DFT results

compound, symmetry, system, functional, remark, result
"dissociative electron ionisation of an isolated ReO2(OH) molecule into ReO(OH)⁺, atomic oxygen and 2 outgoing electrons", -, -, B2GP-PLYP-D3(BJ)//ωB97X-D3(BJ), not checked against measurements, thermochemical threshold at 0 K 15.58 eV
the aqueous cleavage of the Nb-O bond of NbO(OH)2-ONbO(OH)2 (a cluster model of Nb2O5) by HF with H3O⁺, -, "3 further explicit waters, etchant at 1 mol/L, its parts already together, a path on which the metal first binds the new group", ωB97M-V/SMD//B3LYP-D4, "this method missed its lab check; includes the metal's uptake of water; the metal may hold too few waters; forms with a further bridge, which can be much lower, were left out", "Gibbs free energy of the reactant complex relative to the separated reactants at 25 °C -37.3 kJ mol⁻¹; ΔG_TS1 referenced to the separate reactants (Nb–F bond making and H transfer, T = 25 °C) -13.5 kJ mol⁻¹; relative free energy of the pre-cleavage intermediate carrying a new non-aqua ligand on the metal (25 °C, sum of isolated reactants set to zero) -77.4 kJ mol⁻¹; ΔG‡(TS2) with respect to the separated reactants for Nb–O bond scission at 25 °C -43.9 kJ mol⁻¹; relative Gibbs energy of the post-reaction complex (25 °C, separated reactants as zero) -61.3 kJ mol⁻¹"
diamond-cubic Ge, Fd-3m, "substitutional Au, net spin 0 μB at charge -1 and 1 μB at charge -2", HISS, the spin is unsure; such values missed their lab check, "Eem for electron capture at q = -1 (vertical, if radiative) 0.21 eV; vertical optical transition energy for electron ionization at q = -2 0.41 eV; vertical photoluminescence energy for hole capture at charge -2 0.65 eV; optical ionization energy (vertical) for hole detrapping from charge -1 0.86 eV"
elementary step SiCl2I2* + * → SiCl2I* + I* on CoSi2(111) with Si termination, -, -, rev-vdW-DF2, this method missed its lab check, activation energy from the adsorbed reactant 0.35 eV; transition-state energy relative to the gas-phase reactant -0.23 eV
"In-Ga-Zn oxide (amorphous, 4:2:3 metal atomic ratio)", -, "O atom (bonded to 2 In, 1 Ga and 1 Zn; to 2 In and 1 Ga without the defect; 3.63 Å from the defect) at interstitial H (charge -1; as a hydroxyl; nearest metals In at 2.6 Å, In at 2.7 Å, In at 3.0 Å, Zn at 3.0 Å and In at 3.2 Å)", HSE06 on r2SCAN geometries, "such values missed their lab check; a learned potential made the glass; metals trap two of the electrons, and in HSE06 such forms are almost never as stable as charge +1", ¹⁷O quadrupolar coupling constant C_Q 1.53 MHz
Rh on Hf's site in amorphous Hf41Si11N48, -, mean over sites, PBEsol on r2SCAN geometries, not checked against measurements; a learned potential made the glass, substitutional defect formation energy (bulk Rh and bulk Hf reservoirs) 2.64 eV
hydrogenated amorphous silicon carbon nitride (SiCN:H) with 39 at.% H (model composition Si36N22C28H54), -, "reaction Si-C + HBr → Si-Br + H-C of one molecule with one Si-C bond, at one 1.87 Å bond picked for a low product, with the attacked Si bonded to 1 H, 1 N and 2 C, and the leaving C to 4 Si at angles of 104°, 108° and 129° to the bond", r2SCAN+rVV10, "barely checked against measurements; the glass is a bond-switching model; probably about 0.2 eV too low, to judge by coupled cluster on molecules; the highest of 2 saddles", reaction barrier measured from the free molecule and the empty glass 0.92 eV; Ea (from the molecule's lowest state next to the bond) 1.36 eV
gaseous OsF3⁻, -, "quintet, anion of: osmium trifluoride", ωB97X-D3(BJ), -, harmonic wavenumber of normal mode 1 of 6 in order of increasing frequency 166 cm-1; harmonic wavenumber of normal mode 2 of 6 in order of increasing frequency 166 cm-1; harmonic wavenumber of normal mode 3 of 6 in order of increasing frequency 167 cm-1; harmonic wavenumber of normal mode 4 of 6 in order of increasing frequency 463 cm-1; harmonic wavenumber of normal mode 5 of 6 in order of increasing frequency 574 cm-1; harmonic wavenumber of normal mode 6 of 6 in order of increasing frequency 580 cm-1
aqueous [Pt(C2H3N3)(H2O)3]²⁺, -, "square planar, singlet, ligand bound by 1 ring N, protonated at ring N; ligand, in any protonation state: 1,2,4-triazole", B3LYP-D4/C-PCM with no outer waters, -, O–H bond length for the most positively charged H 0.976 Å; zero-point vibrational energy (ZPVE) 368.8 kJ mol⁻¹; coordination number of Pt 4
sinoite (Si2N2O), -, "B-H pair (B_Si–H_i), in its lowest form at each charge", HSE06 hybrid DFT, not checked against measurements, lowest eigenvalue of the elastic dipole tensor in charge state 0 (positive for lattice expansion) -7.3 eV; intermediate eigenvalue of the elastic dipole tensor in charge state 0 (positive for lattice expansion) -4.2 eV; largest eigenvalue of the defect force-dipole tensor at charge 0 (positive when the defect expands the lattice) 6.0 eV
α-Al2O3, R-3c, "Zr-H pair (Zr_Al–H_i), charge -1, C3 symmetry, local vibrational mode: the 2nd highest of 2, 2-fold degenerate", PBEsol at r2SCAN's lattice, -, ω_harm 1129 cm-1
4H-SiC, P63mc, "Be-H pair (Be_Si–H_i), on the quasi-cubic site of Si, net spin 1 μB at charge 0 and 0 μB at charge -1, in a metastable form at charge -1", HSE06 hybrid DFT, "from an extrapolated curve; such barriers missed their lab check, and real ones can be far lower", "classical h⁺ capture barrier (CCD curve crossing, q_initial = -1) 0.00 eV; Marcus activation energy for hole capture by the defect in charge state -1 0.00 eV"
gaseous P(O)H, -, name: hydridooxophosphorus, CCSD(T)//ωB97X-D3(BJ), not checked against measurements, vertical ionization potential 10.40 eV; adiabatic ionization energy 10.35 eV; electron affinity (vertical) 0.85 eV; EA (adiabatic) 1.00 eV; negative-ion vertical detachment energy 1.05 eV
gas-phase dissociative ionization e⁻ + VCp2 → VCp + Cp⁺ + 2 e⁻, -, -, B2GP-PLYP-D3(BJ)//ωB97X-D3(BJ), not checked against measurements, thermochemical threshold at 0 K 13.32 eV
"thermal ALD of MoSi2 on Si-terminated hexagonal MoSi2(10-11) from MoCl5, then SiH4, then H2", -, "doses: 10 Pa for 2 s then 100 Pa for 10 s then 100 Pa for 10 s, with 5 s purges", a mean-field microkinetic model on RPBE//rev-vdW-DF2 (worse than guessing on published processes), "this model missed its lab check; some by-products' volatility is assumed; saturation is unsure, as dense layers rebuild the surface; etching; that may be false, as this functional puts deposition too far uphill; the amount may depend on the film's assumed reach", net growth per cycle (GPC) of Mo at 400 °C -5.0 atoms/nm²; net growth per cycle (GPC) of Si at 400 °C -10 atoms/nm²
amorphous SiO2 surface with an OH density of 4.1 nm⁻², -, "reaction O-H* + CCTBA → O-Co2(CO)6(C6H10·H)* (CCTBA = dicobalt hexacarbonyl tert-butylacetylene), 1.45 nm² cell, gas at 10 Pa", transition-state theory on r2SCAN+rVV10, "this method missed its lab check on sticking probabilities; one patch of a glass that a learned potential made; the adsorbed and transition states count from slightly different forms of the surface; the product can fall back, so it assumes a further step that takes 1 s; the reference surface relaxed to a lower form; the slab has a lower form; with estimated vibrations", "log10 of the net turnover frequency in s⁻¹ at 150 °C, neglecting competing reactions -11.6; log10 of the net turnover frequency in s⁻¹ at 250 °C, neglecting competing reactions -12.5; log10 of the net turnover frequency in s⁻¹ at 350 °C, neglecting competing reactions -13.1; log10 of the net turnover frequency in s⁻¹ at 450 °C, neglecting competing reactions -13.6"
amorphous indium zinc oxide with an atomic In:Zn ratio of 1:1, -, "In atom (with a share of the trapped electrons; neighbours O at 2.10, 2.17, 2.24, 2.37 and 2.49 Å; nearest metal In at 3.07 Å; 1.82 Å from the defect) at an O vacancy holding one H (charge -1; as H on metal; the missing O was bonded to 2 In and 1 Zn; nearest metals In at 1.6 Å, In at 1.8 Å, Zn at 2.3 Å, In at 3.2 Å and In at 3.3 Å)", HSE06 on r2SCAN geometries, "such values missed their lab check, which had only other elements; a learned potential made the glass; the structure isn't a minimum in HSE06; it may ionize in a larger cell; metals trap two of the electrons, and in HSE06 such forms are almost never as stable as charge +1", ¹¹⁵In quadrupolar coupling constant C_Q -250 MHz; ηQ 0.78
gas-phase reaction AlHI2 → AlI2 + H, -, -, ωB97M-V//PBE0-D3(BJ), not checked against measurements, 298 K enthalpy of reaction 337.9 kJ mol⁻¹
layered hexagonal (held flat) GaN with Ca on 16.7% of the cation sites and Ge on 16.7% of the cation sites, -, "stress-free, one quasi-random Ga32Ca8Ge8N48 cell", r2SCAN+rVV10, -, volume per cation site 23.49 Å^3; c/a ratio 1.352
monoclinic P21/c HfO2 doped with 12.5% Si on the cation sites, -, "stress-free, one quasi-random Hf28Si4O64 cell", r2SCAN meta-GGA, not checked against measurements; the monoclinic phase is strongly distorted, average high-frequency dielectric constant ε∞ 4.39
hydroxylated (001) face of anatase-phase TiO2 bearing 4.7 terminal OH groups per square nanometer, -, "N atom (in C4H12N, which has no bond to the surface; bonded to 3 H and C; donating 2 H bonds to O) of reacted BuNH2 (turned into C4H12N (with H from the slab, with no bond to the surface)), coverage 0.78 per nm²", HSE06 ΔSCF on r2SCAN+rVV10 geometries, the real surface's full reconstruction is left out; other products may be lower, N 1s XPS binding energy referred to the vacuum level of the surface before adsorption and calibrated to a single measured peak 407.35 eV
non-crystalline InGaZnO4, -, "Ga atom (neighbours O at 1.84, 1.84, 1.86 and 1.87 Å; nearest metal Zn at 3.09 Å), defect-free, quenched sample 1", HSE06 ΔSCF on r2SCAN geometries, not checked against measurements; a learned potential made the glass, ΔBE(Ga 2p) relative to the Ga mean in the defect-free film -0.04 eV
"P adlayer on δ-Ni2Si (100) with Ni termination, indexed with b < a < c", -, 1.05 nm² cell, rev-vdW-DF2, -, "work function at a coverage of 7.6 per nm² 5.11 eV; adsorbate Bader charge, averaged over the adlayer, at 7.6 adsorbates/nm² -0.18 e; work function at a coverage of 9.6 per nm² 5.18 eV; adsorbate Bader charge, averaged over the adlayer, at 9.6 adsorbates/nm² -0.12 e; work function at a coverage of 13.4 per nm² 4.88 eV; adsorbate Bader charge, averaged over the adlayer, at 13.4 adsorbates/nm² -0.12 e"
fivefold-coordinated site on the α-AlF3 (01-12) surface, -, "reaction Al* + 3 F* + 3 SiI4(g) → Al vacancy + AlI3(g) + 3 SiFI3(g) at a top Al atom (originally bonded to 5 F), 1.92 nm² cell", r2SCAN+rVV10, this method missed its lab check on which materials etch, overall reaction energy per removed atom 4.94 eV
gas-phase reaction HfCpCl3 + C6H5OH → Hf(OC6H5)CpCl2 + HCl, -, "second reactant: a molecular model of a phenolic hydroxyl; surface modeled: an oxidised carbon mask, or a resist", ωB97X-D3(BJ), -, activation entropy at 298 K and 1 bar relative to the separated reactants on the singlet surface -197.0 J/(mol K); ZPE contribution to ΔH‡ relative to the separated reactants on the singlet surface -8.7 kJ mol⁻¹
bare Mo(110), -, "reaction Ru(tmm)(CO)3 → C7H5O3Ru* + H* (by C-H scission; Ru(tmm)(CO)3 = tricarbonyl(trimethylenemethane)ruthenium) at a full inhibitor layer of 3-hexyne (bound by hexyne → C6H9* + ½ H2; 3.3 per nm²), less one molecule per cell,, 1.54 nm² cell, gas at 10 Pa", transition-state theory on rev-vdW-DF2//r2SCAN+rVV10, not checked against measurements; an unconfirmed saddle; with estimated vibrations, "Arrhenius parameter Ea for the rate constant from the adsorbed state at 250 °C 1.26 eV; lg(k/s⁻¹) for the reaction starting from the adsorbed state, 250 °C 1.0; log10(k_−1/s⁻¹) for the reverse step at 250 °C 1.5; log10 γ (γ = reaction probability per collision) at 250 °C -4.6"
Co single atom on freestanding graphene with a one-hexagon pore whose 6 edge atoms are singly passivated by H, -, -, RPBE on r2SCAN+rVV10 geometries, not checked against measurements; assumes that the spin changes freely, "ΔE‡ for passage through the sheet, relative to the landing site 0.80 eV"
the third transition state in the aqueous cleavage of the Si-O bond of Si(OH)3-OSiH3 (a cluster model of SiO2) by water, -, "6 further explicit waters, in pure water, associative path; at this point: Si-O breaks", ωB97M-V/SMD//B3LYP-D4, -, Wiberg bond index of the Si–O bond to the leaving group 0.24; central Si atomic charge (IAO) 1.90 e; IAO partial charge of the leaving oxygen atom -0.86 e
gas-phase reaction InH2(NHtBu) → InH2(NH2) + Me2C=CH2, -, -, PBE0-D3(BJ), -, absolute value of the TS imaginary frequency 1277 cm-1; internuclear distance of the partially broken C-H bond in the activated complex 1.653 Å; internuclear distance of the partially broken N-C bond in the activated complex 1.572 Å; d(N-H) of the forming bond in the transition state 1.163 Å
beta-Si3N4, -, "Se substituting for N, on the N site with 3 Si neighbours at a mean 1.74 Å, net spin 0 μB at charge -1 and 1 μB at charge -2, in a metastable form at charge -1", HISS + one-dimensional multiphonon theory with HSE06 coupling, "it has rearranged away from the named sites; one charge is never the lowest (negative U); from an extrapolated curve; such values missed their lab check badly, and real capture can be far faster", direct MPE electron capture cross section at 300 K (initial charge -1) 1e-17 cm²
amorphous In-Ga-Zn oxide (In:Ga:Zn = 5:1:6), -, "O atom (neighbours Zn at 2.07 Å (which has 5 O), In at 2.12 Å (5 O), Zn at 2.13 Å (4 O), In at 2.19 Å (5 O); 2.44 Å from the defect) at an O vacancy holding one H (charge +1; as H on metal; the missing O was bonded to 1 In and 3 Zn; nearest metals Zn at 1.8 Å, In at 2.1 Å, Zn at 2.4 Å, Zn at 2.4 Å and In at 3.6 Å)", r2SCAN ΔSCF, "not checked against measurements; a learned potential made the glass; without the cell's charged background, about 0.2 eV higher per unit of positive charge", ΔBE(O 1s) relative to the O mean in the defect-free film 0.04 eV
RuSi, Pm-3m, "free-standing 0.44 nm thick (100) film, 3 atomic layers, both faces Si-terminated", r2SCAN meta-GGA, not checked against measurements, "E − E_bulk per atom (0 K, μ of excess atoms set to that of diamond-cubic Si) 0.729 eV atom⁻¹; excess energy per unit nominal surface area at 0 K with diamond-structure silicon as the reference for surplus atoms 2.06 J/m²"